Simulation summary

With r2SCAN, we obtain for BiGaO₃ [R3c] a theoretical lowest direct bandgap of 3.80 eV and a theoretical band-gap energy (incl. SOC) of 3.16 eV.

With r2SCAN, we obtain for ZrGe₂O₆ [P3̄1m] a theoretical lowest direct bandgap of 4.31 eV.

Calculations on InNbF₅ [Imma] with r2SCAN+rVV10 yield a theoretical lowest direct bandgap of 0.72 eV.

Calculations on AgAuAl₂O₄ [P6̄m2] with r2SCAN yield a theoretical lowest direct bandgap of 2.21 eV and a theoretical band-gap energy (incl. SOC) of 0.64 eV.